{"formula": "Sc4Ir2In", "sg": "R-3m", "xc": "optB88-vdW", "density of states N(E) averaged over approximately EF ± 0.4 eV [states/eV per atom]": 0.619}
{"formula": "ScRhAs", "sg": "P-62m", "case": "(10-10) facet, 17.0 Å film", "xc": "DFT (PBEsol)", "density of states N(E) averaged over approximately EF ± 0.2 eV [states/eV per atom]": 0.691}
{"formula": "Ti6CuAl", "sg": "P-6m2", "case": "Va_Ti (q = 0) (site 1 of 2), 24-atom cell, from the pure elements", "xc": "PET-MAD-S 1.6 (machine-learned potential)", "energy of formation [eV]": 2.2}
{"formula": "MnNiSTe", "sg": "R3m", "case": "Va_Te (q = 0), 28-atom cell", "xc": "PBEsol+DMFT", "highest long-lived on-site d-electron moment in the paramagnetic (PM) phase [Bohr magnetons]": 4.035, "max. d-shell μ_inst [Bohr magnetons]": 4.134}
{"formula": "Rh3In", "sg": "I4/mmm", "case": "Tl_In, 1 in 8", "xc": "HISS", "density of states N(E) averaged over approximately EF ± 0.4 eV [states/eV per atom]": 0.451}
{"formula": "CoAg2Al2", "sg": "I4mm", "case": "Ga_Al (12-fold site), 1 in 10", "xc": "DFT (PBEsol)", "density of states N(E) averaged over approximately EF ± 0.4 eV [states/eV per atom]": 0.502, "electron spin polarization in an energy window around EF [%]": -5.46, "total spin moment per cell [Bohr magnetons]": 1.676, "largest local magnetic moment (spin contribution) [Bohr magnetons]": 0.372}
{"formula": "NbWRh2Ni4", "sg": "Cmmm", "xc": "HISS", "volume per atom [Å^3/atom]": 12}
{"formula": "chalcopyrite CuGaS2", "sg": "I-42d", "case": "Ta_Ga, 1 in 8", "xc": "SOGGA", "total spin moment per cell [Bohr magnetons]": 1.926, "largest local magnetic moment (spin contribution) [Bohr magnetons]": 1.013}
{"formula": "CoCu7", "sg": "I4/mmm", "case": "neutral Cu vacancy (site 3 of 3), 32-atom cell", "xc": "DFT (PBEsol)", "mean outward NN displacement Δr around the defect [Å]": -0.028, "max. displacement of host atoms [Å]": 0.039}
{"formula": "GdNiO3", "sg": "Pnma", "case": "(100) surface, 8.2 Å film", "xc": "hybrid DFT (HSE06)", "largest local magnetic moment (spin contribution) [Bohr magnetons]": 6.935}
{"formula": "Mn6CN2", "sg": "P-31m", "xc": "MACE-MPA-0 (machine-learned potential)", "remark": "without LO-TO splitting", "highest-frequency Γ mode without LO–TO splitting [cm-1]": 511}
{"formula": "Ca4IrZn", "sg": "C2/c", "case": "(001) facet, 11.0 Å film", "xc": "DFT-LDA", "surface energy γ [J m⁻²]": 1.1}